Computed values

When Nb2RuCu in Fm-3m is calculated with r2SCAN meta-GGA (remark: without LO-TO splitting), the highest Γ-point phonon frequency is 168 cm-1.
We ran GGA-PBEsol on tetragonal PdZnF$_4$ in I$\bar{4}$, No. 82 (remark: without LO-TO splitting) and found that its highest Γ-point phonon frequency is 552 cm-1.